DFT results

Within hybrid DFT (HSE06), Ni1 O8 V3 (space group C2, #5) is found to have an electronic dielectric constant of 3.41, a refractive index of 1.85, a birefringence of 0.054, a normal-incidence reflectance below the band gap of 0.088 and a high-frequency polarizability α∞ of 24.6 Å³ per formula unit.
Holes in monoclinic InSe (space group C2/m) was studied in HSE06 + SOC, where its maximum PF/τ at 300 K equals 8.2 ×10¹⁰ W/(m K² s), its maximum PF/τ at 600 K equals 25 ×10¹⁰ W/(m K² s) and its maximum PF/τ at 900 K equals 43 ×10¹⁰ W/(m K² s).